Formula & Symmetry & System & Method & Atomic volume [Å^3/atom] \\
\hline
La2AgCuSi2 & #187 & ε_[0001] = -0.8%, uniaxial & PET-OMat-S (machine-learned potential) & 22.6 \\